MgY2InO in P4/mmm, #123 was studied in PBEsol, where its density of states within about 0.4 eV of the Fermi energy equals 0.543 states/eV per atom and its max. Γ phonon freq. (computed cell) equals 373.9 cm-1.

NbCd3 in Pm-3m, #221 was studied in mBEEF, where its calculated bandgap energy equals 0.00 eV.

HfZrTiTeO5 in P1, #1 was studied in r2SCAN, where its average electron effective mass equals 2.65 m_0.

Within r2SCAN, Ti3AlN2 MAX phase (on the lattice of Ti3GaN2) is found to have a calculated bandgap energy of 0.00 eV.

SnMo4S3Se7 in P3m1 was studied in r2SCAN (remark: doubtful: it includes the strain energy of another functional's geometry), where its formation enthalpy equals -0.45 eV per atom.

HfSn3O8 in P-4m2 (-1% uniaxial strain along [001]) was studied in r2SCAN, where its energy difference ΔE with respect to the unstrained lattice equals 0.624 meV per atom and its σ (uniaxial, tension positive) equals -1.442 GPa.

Within HSE06, Cs2Ba2BiSb in P-4m2 is found to have a calculated bandgap energy of 1.18 eV.

Within LDA+SOC, PdAu3 in I4/mmm (remark: doubtful) is found to have a mean carrier speed at the Fermi energy of 9.002 10⁵ m/s.

MgAg2SiSe4 in I-42m, #121 was studied in N12-SX, where its frequency of the lowest Γ-point optical mode (negative values denote imaginary frequencies) equals 43.23 cm-1.

Within HISS+SOC, CaB2S4 in Cccm, #66 is found to have a calculated direct band gap of 3.770 eV.

Within mBEEF, Rb2RuClBr5 in I4mm, #107 (remark: doubtful: the cell isn't fully relaxed) is found to have an atomic volume of 32.8 Å³/atom.

CaYPt2Cd in C2, #5 was studied in r2SCAN+SOC (remark: doubtful: it includes the strain energy of another functional's geometry), where its alloy formation enthalpy from the Immm parent compounds Ca2Pt2Cd and Y2Pt2Cd equals -0.543 meV per atom.

LiCuC2 in P4/mmm, #123 was studied in r2SCAN, where its frequency of the lowest Γ-point optical mode (negative values denote imaginary frequencies) equals 176.1 cm-1.

Within revTPSS, Ta2O5 in Pbam, #55 is found to have a calculated bandgap energy of 3.14 eV. In the lab, Ta2O5 (phase not stated) shows a band gap of 3.85 eV (crystalline).

Sn2Pb2S2TeSe in Pm, #6 (+1.2% uniaxial strain along [100]) was studied in rVV10, where its calculated direct band gap equals 0.742 eV.

Within MACE-MPA-0 (machine-learned potential), MoB2 in I41/amd is found to have an arithmetic mean of the Voigt and Reuss shear moduli of 140.9 GPa, a Young's modulus E in the Hill approximation of 366.7 GPa, a c11 of 489.5 GPa, a c12 of 257.0 GPa, a c13 of 174.8 GPa and a c33 of 570.6 GPa. Measurements on MoB2 (phase not stated) find a Young's modulus of 569 GPa.